| Crystal | Theory | Breaking Al-H bond distance at the TS [angstrom] | ν_imag of the transition state (magnitude, slab frozen) [cm^-1] | Total net Bader charge of the adsorbed species in the TS geometry [e] | ΔZPE‡ (forward) [eV] |
|---|---|---|---|---|---|
| AlHCl₂* → AlCl₂* + H* on Al/Cu-terminated η2-CuAl(001) (axes b < c < a) | rev-vdW-DF2 | 2.85 | 265 | -0.93 | -0.05 |